According to ωB97M-V//r2SCAN+rVV10, the etch step *GaCl2 + HCl(g) → *GaCl2-Cl + H (on 1 N), where Cl is shared with Ga and Ga (HCl splitting its H-Cl bond) on GaN(0001) with three Cl for every four top Ga atoms (1.05 nm² slab cell) (remark: not checked against measurements; the polar slab has an unscreened field) has an energy of adsorption before the reaction step (negative if bound) of -0.19 eV and a reaction energy from the separated reactants to the product of 0.93 eV.
At the HSE06+rVV10 on r2SCAN+rVV10 geometries level, one Sr atom on free-standing monolayer 1H-MoS2 with three empty S columns about one ring (remark: the same calculation in r2SCAN+rVV10 missed its lab check; a lower state that displaces an atom of the sheet isn't counted) shows a binding strength at the deepest site, measured from the isolated atom (positive if bound) of 4.75 eV and a ΔE<sub>min</sub> (ref. adatom on pristine sheet) of -3.17 eV.